First-principles data

compound  symmetry  functional  remark  mixing energy relative to Ge and C in the Fd-3m structure [meV/atom]
zinc-blende GeC  F-43m  LDA+SOC  doubtful: it includes the strain energy of another functional's geometry  418.0